Simulation summary

Within optB88-vdW, Br substituting for S (site 2 of 5) in TaW3S5Te3 [Pm] (1 in 10) is found to have an average DOS within approximately ±0.4 eV of the Fermi level of 0.308 states/eV per atom.
A neutral aluminum vacancy defect (VAl) (site 1 of 2) in Y5InAl4 [P4/mmm] (40-atom cell, from the pure elements) was studied in MS0 (remark: doubtful: it includes the strain energy of another functional's geometry), where its defect formation energy equals 0.8 eV.
A neutral hydrogen interstitial defect (H(i)) in V5GaB2 [I4/mcm] (32-atom cell, from the pure elements) was studied in r2SCAN+SOC (remark: doubtful: it includes the strain energy of another functional's geometry), where its defect formation energy equals -1.0 eV.
A (010) film of Mg5Rh6Bi (about 13 Å thick ({110} on the underlying cubic axes), with Zn for the outermost Mg) was studied in DFT (PBEsol), where its average DOS within approximately ±0.2 eV of the Fermi level equals 0.457 states/eV per atom.
Pt4NiAl2Co3 [Amm2] was studied in r2SCAN meta-GGA, where its isotropic aggregate VP equals 4.804 km/s, its S-wave velocity of the polycrystalline material equals 2.475 km/s and its Debye characteristic temperature from elastic data equals 348.5 K.
Within HSE06 hybrid DFT, the (100) facet of CuSbTe [Pnma] (12.8 Å film) (remark: doubtful: it includes the strain energy of another functional's geometry) is found to have a surface energy per unit area of 0.3 J m-2.
Cd5SSeTe3 [R3m] was studied in r2SCAN meta-GGA, where its lattice constant a equals 4.483 Å, its unit-cell edge length c equals 54.96 Å, its theoretical density equals 5.500 g/cm^3, its mean NN distance equals 2.696 Å and its shortest interatomic distance d_min equals 2.546 Å.
Within HSE03, a bismuth substitutional on niobium (BiNb) in A15 Nb3In (1 in 24) is found to have an average DOS within approximately ±0.4 eV of the Fermi level of 0.853 states/eV per atom.
Within HSE06 hybrid DFT, an indium substitutional on silicon (InSi) in Mg2SnSiN4 [I-42m] (1 in 5) (remark: doubtful: it includes the strain energy of another functional's geometry) is found to have a substitution energy E_sub of 6.0 eV.
Within DFT (PBEsol), the (110) facet of MoIr3Al2 [P4/mmm] (10.2 Å film) is found to have a surface energy per unit area of 2.8 J m-2.
A vanadium substitutional on lead in clausthalite (PbSe) (1 in 16) was studied in HSE06 hybrid DFT, where its theoretical max. energy gap near EF equals 0.623 eV, its theoretical highest occupied to lowest unoccupied eigenvalue gap equals 0.623 eV, its M_tot per cell equals 3 Bohr magnetons and its maximum local spin moment equals 2.767 Bohr magnetons. Measurements on undoped PbSe (cubic, Fm-3m) find a band gap of 0.28 eV.
The (100) facet of AuAsTe [C2/m] (17.7 Å film) was studied in HSE06 hybrid DFT (remark: doubtful: it includes the strain energy of another functional's geometry), where its surface energy per unit area equals 0.2 J m-2.